amorphous In-Ga-Zn oxide (In:Ga:Zn = 1:1:2), Zn atom (bonded to 4 O; 3.44 Å from the defect) at an O vacancy (charge 0; the missing O was bonded to 2 Ga and 1 Zn; nearest metals Zn at 1.5 Å, Ga at 1.8 Å, Ga at 2.1 Å, Zn at 3.1 Å and Zn at 3.3 Å)
functional: r2SCAN
remark: not checked against measurements; a learned potential made the glass; includes a lasting rearrangement of the glass; with the core hole its sign may differ
Zn 1s XPS binding energy shift (initial-state approximation) referenced to the mean of all Zn sites in the defect-free film: -0.27 eV
ΔE_B(Zn 1s, initial state) with respect to the same site in the defect-free cell: -0.07 eV

a-Ga-Zn-O (cation ratio Ga:Zn = 1:2), Zn atom (bonded to 3 O and 1 H; to 4 O without the defect; 1.90 Å from the defect) at an O vacancy holding one H (charge -1; as H on metal; the missing O was bonded to 1 Ga and 3 Zn; nearest metals Zn at 1.8 Å, Zn at 1.9 Å, Ga at 2.3 Å, Zn at 2.4 Å and Zn at 3.3 Å)
functional: r2SCAN
remark: not checked against measurements; a learned potential made the glass; metals trap two of the electrons, and in HSE06 such forms are almost never as stable as charge +1; includes a lasting rearrangement of the glass; without the cell's charged background, about 0.2 eV higher per unit of positive charge; with the core hole its sign may differ
Zn 1s XPS binding energy shift (initial-state approximation) referenced to the mean of all Zn sites in the defect-free film: 0.13 eV
ΔE_B(Zn 1s, initial state) with respect to the same site in the defect-free cell: 0.70 eV

a-In-Zn-O (cation ratio In:Zn = 1:1), Zn atom (bonded to 4 O; 3.82 Å from the defect) at interstitial H (charge +1; as a hydroxyl; nearest metals In at 2.4 Å, Zn at 2.4 Å, In at 2.7 Å, Zn at 2.7 Å and In at 2.7 Å)
functional: r2SCAN
remark: not checked against measurements; a learned potential made the glass; without the cell's charged background, about 0.2 eV higher per unit of positive charge; with the core hole its sign may differ
Zn 1s XPS binding energy shift (initial-state approximation) referenced to the mean of all Zn sites in the defect-free film: -0.07 eV
ΔE_B(Zn 1s, initial state) with respect to the same site in the defect-free cell: 0.16 eV

a-In-Zn-O (cation ratio In:Zn = 2:1), Zn atom (bonded to 4 O; 3.81 Å from the defect) at interstitial H (charge -1; as H on metal; nearest metals In at 1.8 Å, In at 1.9 Å, In at 3.0 Å, In at 3.4 Å and Zn at 3.7 Å)
functional: r2SCAN
remark: not checked against measurements; a learned potential made the glass; usually not the lowest form at this charge; includes a lasting rearrangement of the glass; without the cell's charged background, about 0.2 eV higher per unit of positive charge; with the core hole its sign may differ
Zn 1s XPS binding energy shift (initial-state approximation) referenced to the mean of all Zn sites in the defect-free film: 0.21 eV
ΔE_B(Zn 1s, initial state) with respect to the same site in the defect-free cell: 0.31 eV

a-Ga-Zn-O (cation ratio Ga:Zn = 2:1), Zn atom (bonded to 4 O; 1.69 Å from the defect) at an O vacancy (charge +2; the missing O was bonded to 2 Ga and 1 Zn; nearest metals Zn at 1.7 Å, Ga at 2.2 Å, Ga at 2.6 Å, Ga at 3.1 Å and Zn at 3.1 Å)
functional: r2SCAN
remark: not checked against measurements; a learned potential made the glass; includes a lasting rearrangement of the glass; without the cell's charged background, about 0.2 eV higher per unit of positive charge; with the core hole its sign may differ
Zn 1s XPS binding energy shift (initial-state approximation) referenced to the mean of all Zn sites in the defect-free film: 0.07 eV
ΔE_B(Zn 1s, initial state) with respect to the same site in the defect-free cell: -0.07 eV

amorphous In-Zn oxide (In:Zn = 1:5), Zn atom (bonded to 4 O; to 5 O without the defect; 2.22 Å from the defect) at an O vacancy (charge +2; the missing O was bonded to 1 In and 3 Zn; nearest metals Zn at 2.0 Å, Zn at 2.2 Å, Zn at 2.5 Å, In at 2.6 Å and In at 3.3 Å)
functional: r2SCAN
remark: not checked against measurements; a learned potential made the glass; without the cell's charged background, about 0.2 eV higher per unit of positive charge; with the core hole its sign may differ
Zn 1s XPS binding energy shift (initial-state approximation) referenced to the mean of all Zn sites in the defect-free film: 0.68 eV
ΔE_B(Zn 1s, initial state) with respect to the same site in the defect-free cell: 0.96 eV

amorphous In-Ga-Zn oxide (In:Ga:Zn = 5:1:6), Zn atom (bonded to 4 O; 3.98 Å from the defect) at an O vacancy holding one H (charge +1; as H on metal; the missing O was bonded to 3 In and 1 Zn; nearest metals Zn at 2.0 Å, In at 2.3 Å, In at 2.4 Å, In at 2.8 Å and In at 2.8 Å)
functional: r2SCAN
remark: not checked against measurements; a learned potential made the glass; without the cell's charged background, about 0.2 eV higher per unit of positive charge; with the core hole its sign may differ
Zn 1s XPS binding energy shift (initial-state approximation) referenced to the mean of all Zn sites in the defect-free film: -0.30 eV
ΔE_B(Zn 1s, initial state) with respect to the same site in the defect-free cell: 0.00 eV

a-In-Zn-O (cation ratio In:Zn = 1:2), Zn atom (bonded to 4 O; 3.14 Å from the defect) at an O vacancy holding one H (charge +1; as H on metal; the missing O was bonded to 4 Zn; nearest metals Zn at 1.9 Å, Zn at 1.9 Å, Zn at 2.4 Å, Zn at 3.1 Å and Zn at 3.2 Å)
functional: r2SCAN
remark: not checked against measurements; a learned potential made the glass; without the cell's charged background, about 0.2 eV higher per unit of positive charge; with the core hole its sign may differ
Zn 1s XPS binding energy shift (initial-state approximation) referenced to the mean of all Zn sites in the defect-free film: 0.26 eV
ΔE_B(Zn 1s, initial state) with respect to the same site in the defect-free cell: 0.19 eV

InGaZnO4 (amorphous, quench rate = 270 K/ps), Zn atom (bonded to 4 O; 3.34 Å from the defect) at interstitial H (charge -1; as a hydroxyl; nearest metals In at 2.4 Å, In at 2.6 Å, Zn at 2.6 Å, Zn at 2.8 Å and Ga at 2.9 Å)
functional: r2SCAN
remark: not checked against measurements; a learned potential made the glass; it may ionize in a larger cell; metals trap two of the electrons, and in HSE06 such forms are almost never as stable as charge +1; includes a lasting rearrangement of the glass; without the cell's charged background, about 0.2 eV higher per unit of positive charge; with the core hole its sign may differ
Zn 1s XPS binding energy shift (initial-state approximation) referenced to the mean of all Zn sites in the defect-free film: 0.00 eV
ΔE_B(Zn 1s, initial state) with respect to the same site in the defect-free cell: -0.29 eV

amorphous multicomponent oxide with In, Ga and Zn cations in a mole ratio of 1:3:6, Zn atom (bonded to 4 O; 3.19 Å from the defect) at interstitial H (charge +1; as a hydroxyl; nearest metals Ga at 2.4 Å, Ga at 2.5 Å, Zn at 2.6 Å, Zn at 2.7 Å and Ga at 2.9 Å)
functional: r2SCAN
remark: not checked against measurements; a learned potential made the glass; without the cell's charged background, about 0.2 eV higher per unit of positive charge; with the core hole its sign may differ
Zn 1s XPS binding energy shift (initial-state approximation) referenced to the mean of all Zn sites in the defect-free film: -0.05 eV
ΔE_B(Zn 1s, initial state) with respect to the same site in the defect-free cell: 0.18 eV

a-Ga-Zn-O (cation ratio Ga:Zn = 1:5), Zn atom (neighbours O at 1.89, 1.90 and 1.91 Å; nearest metal Ga at 2.88 Å; 2.32 Å from the defect) at an O vacancy (charge +2; the missing O was bonded to 1 Ga and 3 Zn; nearest metals Zn at 2.3 Å, Zn at 2.4 Å, Zn at 2.5 Å, Ga at 3.1 Å and Zn at 3.4 Å)
functional: r2SCAN
remark: not checked against measurements; a learned potential made the glass; includes a lasting rearrangement of the glass; without the cell's charged background, about 0.2 eV higher per unit of positive charge; with the core hole its sign may differ
Zn 1s XPS binding energy shift (initial-state approximation) referenced to the mean of all Zn sites in the defect-free film: 1.09 eV
ΔE_B(Zn 1s, initial state) with respect to the same site in the defect-free cell: 1.06 eV

amorphous Ga-Zn oxide (Ga:Zn = 5:1), Zn atom (bonded to 4 O; 3.80 Å from the defect) at an O vacancy holding one H (charge +1; as H on metal; the missing O was bonded to 3 Ga; nearest metals Ga at 1.7 Å, Ga at 2.3 Å, Ga at 2.5 Å, Ga at 2.9 Å and Ga at 3.3 Å)
functional: r2SCAN
remark: not checked against measurements; a learned potential made the glass; without the cell's charged background, about 0.2 eV higher per unit of positive charge; with the core hole its sign may differ
Zn 1s XPS binding energy shift (initial-state approximation) referenced to the mean of all Zn sites in the defect-free film: -0.23 eV
ΔE_B(Zn 1s, initial state) with respect to the same site in the defect-free cell: 0.00 eV

amorphous In-Ga-Zn oxide (In:Ga:Zn = 1:2:1), Zn atom (bonded to 5 O; to 6 O without the defect; 2.65 Å from the defect) at an O vacancy (charge 0; the missing O was bonded to 2 Ga and 1 Zn; nearest metals Ga at 1.6 Å, Ga at 1.9 Å, Zn at 2.6 Å, Ga at 3.0 Å and Ga at 3.1 Å)
functional: r2SCAN
remark: not checked against measurements; a learned potential made the glass; with the core hole its sign may differ
Zn 1s XPS binding energy shift (initial-state approximation) referenced to the mean of all Zn sites in the defect-free film: 0.14 eV
ΔE_B(Zn 1s, initial state) with respect to the same site in the defect-free cell: 0.13 eV

a-In-Zn-O (cation ratio In:Zn = 1:3), Zn atom (bonded to 4 O; 3.92 Å from the defect) at an O vacancy with one H 3.2 Å away (charge -1; as H on metal; the missing O was bonded to 4 Zn; the metals nearest to the vacant site are Zn at 1.5 Å, Zn at 1.6 Å, Zn at 2.0 Å, Zn at 2.7 Å and Zn at 3.2 Å)
functional: r2SCAN
remark: not checked against measurements; a learned potential made the glass; it may ionize in a larger cell; metals trap two of the electrons, and in HSE06 such forms are almost never as stable as charge +1; without the cell's charged background, about 0.2 eV higher per unit of positive charge; with the core hole its sign may differ
Zn 1s XPS binding energy shift (initial-state approximation) referenced to the mean of all Zn sites in the defect-free film: -0.01 eV
ΔE_B(Zn 1s, initial state) with respect to the same site in the defect-free cell: -0.16 eV

amorphous In-Ga-Zn oxide (In:Ga:Zn = 2:1:1), Zn atom (bonded to 6 O; 3.93 Å from the defect) at an O vacancy holding one H (charge -1; as H on metal; the missing O was bonded to 3 In and 1 Zn; nearest metals In at 1.8 Å, In at 2.1 Å, Zn at 2.2 Å, In at 2.3 Å and Ga at 3.2 Å)
functional: r2SCAN
remark: not checked against measurements; a learned potential made the glass; it may ionize in a larger cell; metals trap two of the electrons, and in HSE06 such forms are almost never as stable as charge +1; without the cell's charged background, about 0.2 eV higher per unit of positive charge; with the core hole its sign may differ
Zn 1s XPS binding energy shift (initial-state approximation) referenced to the mean of all Zn sites in the defect-free film: -0.35 eV
ΔE_B(Zn 1s, initial state) with respect to the same site in the defect-free cell: 0.04 eV

amorphous multicomponent oxide with In, Ga and Zn cations in a mole ratio of 1:4:1, Zn atom (bonded to 4 O; 2.72 Å from the defect) at interstitial H (charge -1; as H on metal; nearest metals Ga at 1.7 Å, Ga at 1.8 Å, Ga at 2.6 Å, Zn at 2.7 Å and In at 3.1 Å)
functional: r2SCAN
remark: not checked against measurements; a learned potential made the glass; usually not the lowest form at this charge; without the cell's charged background, about 0.2 eV higher per unit of positive charge; with the core hole its sign may differ
Zn 1s XPS binding energy shift (initial-state approximation) referenced to the mean of all Zn sites in the defect-free film: 0.24 eV
ΔE_B(Zn 1s, initial state) with respect to the same site in the defect-free cell: 0.08 eV